Calculated properties

At the r²SCAN level, the V_{In}–Mg_{In} complex in bixbyite In2O3 (on In bonded to 6 O at 2.18 Å on average and In bonded to 6 O at 2.19 Å on average, magnetization 0 μB per cell at charge -2 and 1 μB per cell at charge -3, not the lowest-energy form at charge -2) (remark: one charge is never the lowest (negative U); a lower electronic state was found; the pair isn't bound at some charges; one vibration describes it poorly; such barriers missed their lab check, and real ones can be far lower) shows a classical capture barrier from the configuration-coordinate curves (electron capture at charge -2) of 0.93 eV.
According to HISS, Au_{Ga} in β-Ga2O3 (C2/m, #12) (at the Ga site with 6 O neighbors (average distance 2.00 Å), spin moment 1 μB in the -1 charge state and 0 μB in the -2 charge state) (remark: it has rearranged away from the named sites; one vibration describes it poorly; such barriers missed their lab check, and real ones can be far lower) has a classical capture barrier from the configuration-coordinate curves (electron capture at charge -1) of 0.30 eV and a Marcus capture barrier (electron capture at charge -1) of 0.12 eV.